Computed values

Within TPSS, Nb2 Pd3 Pt1 Ti6 (#107) is found to have a density of states within about 0.4 eV of the Fermi level of 1.226 states/eV per atom. N1 Nb2 Ta1 (#65) was studied in DFT (r2SCAN), where its theoretical band gap equals 0.00 eV. Within MS-B86bl, As2 Ca1 Cu2 (#164) is found to have a volume of 19.4 Å³ per atom. Ga2 Pd1 Y3 (#123) was studied in PET-OMat-S (machine-learned potential), where its shear modulus (Hill average) equals 26.86 GPa, its Young's modulus (Hill average) equals 71.36 GPa, its elastic constant C11 equals 97.15 GPa, its elastic constant C12 equals 57.55 GPa, its elastic constant C13 equals 61.24 GPa and its elastic constant C33 equals 75.13 GPa. GaGeS (R-3m) was studied in r2SCAN+rVV10, where its theoretical band gap equals 0.38 eV. Mo2RhAl9 (P312) was studied in r2SCAN+SOC, where its volume equals 14.9 Å³ per atom. Within DFT (r2SCAN), Al4 Ca1 Ir1 Si2 (#123) is found to have a phonon-limited resistivity at 300 K of 29.2 μΩ cm. Within PBEsol+D3, Cd2 O1 Se1 (#115) is found to have a theoretical band gap of 0.00 eV.